Simulation summary

r²SCAN+rVV10 run on C5H11F3N2 (space group P-1) finished: hole effective mass along the a axis = 14 m_0
DFT (r2SCAN) run on Ta5Al2Sn (space group Fmmm) finished: n(Sn 5p) per atom summed over filled states = 2.9, barycentre of the filled part of the Sn 5p band referenced to the Fermi energy = -3.61 eV